formula	system	method	remark	mean energy of the second-lowest majority-spin Ta d level in the conduction band (above the valence band edge) [eV]	bottom of the second-lowest majority-spin Ta d level in the conduction band (above the valence band edge) [eV]	top of the second-lowest majority-spin Ta d level in the conduction band (above the valence band edge) [eV]	filling of the second-lowest majority-spin Ta d level in the conduction band [%]	share on Ta of the second-lowest majority-spin Ta d level in the conduction band [%]
Ta-doped InGaZnO4 (R3m, 25% of Zn sites substituted, 3.1×10²¹ cm⁻³)	ordered uncharged dopants of point symmetry m, crystal with separate gallium and zinc layers, r2SCAN-optimized lattice of the undoped material, spin-orbit effects ignored	r2SCAN	not checked against measurements; another form is close in energy, and other methods may prefer it; the valence band edge is ill-defined	4.24	3.75	4.58	13	53